DFT results

With DFT-r2SCAN, we obtain for AgCo4Ni3 in P3m1, #156 ((0001) biaxial strain, ε = -1.5%) a V/N of 11.3 Å3/atom. Calculations on Pt4Ag3Sn in I4/mmm with SG4 (remark: doubtful: the k-mesh, or the interpolation on it, may be too coarse) yield a N(E) within ~0.2 eV of EF of 0.345 states/eV per atom.